Computed values

[r2SCAN+rVV10] KAgYCl6 (space group C2): conduction-band effective mass = 21.00 mₑ
[r2SCAN] PrIr4B4 (space group P4_2/n): bulk modulus B = 245 GPa